First-principles data

monoclinic ZrPt2S2Se4 (space group C2/m) by r2SCAN+rVV10 → volume per atom 22.0 A^3/atom
trigonal Sn3S5Se (space group P31m), +1.5% biaxial strain in the (0001) plane by rVV10 → strain energy Es 4.019 meV per atom, mean biaxial stress (tension positive) 1.736 GPa
CaCuO2 (space group P4/mmm), -1% uniaxial strain along [100] by PBEsol → calculated energy gap 0.00 eV; vs measured: unstrained CaCuO2 (P4/mmm): band gap 1.5 eV
tetragonal Y2ScInN4 (space group P4/mmm), -1.5% biaxial strain in the (001) plane by vdW-DF3-opt1 → lowest optical phonon frequency at Γ (imaginary shown as negative) -210.0 cm-1
TlMgAlCl6 (space group P312) by PET-OMat-S (machine-learned potential) → formation energy from the elements -1.72 eV per atom
YIr (space group P63/mmc) by r2SCAN → electronic DOS in a window of about ±0.2 eV centered on the Fermi energy 0.965 states/eV per atom, mean magnitude of the group velocity on the Fermi surface 3.508 10⁵ m/s, free-carrier plasma energy in the c direction 6.690 eV, mean ρ0 × λ over crystal directions 10.78 10⁻¹⁶ Ω m², ρ0λ within the basal plane 16.51 10⁻¹⁶ Ω m², bulk resistivity × MFP, c direction 6.362 10⁻¹⁶ Ω m²
tetragonal La5YAu4Ag2 (space group I4mm) by OFR2 → electronic DOS in a window of about ±0.4 eV centered on the Fermi energy 0.919 states/eV per atom
rhombohedral KRb2ScCl6 (space group R-3) by PBEsol → ε(0) 7.3